Computed values

cubic GaP, B_i, q = +1 by GGA-PBEsol (remark: from a small supercell, whose images affect the defect strongly) → d(B–P) for the 2 closest P atoms 1.87 angstrom, stretching force constant between boron and each of its 2 nearest phosphorus atoms 13.7 eV/Å², distance between B and its nearest Ga neighbour 1.98 angstrom, radial force constant of the shortest B–Ga pair 12.9 eV/Å²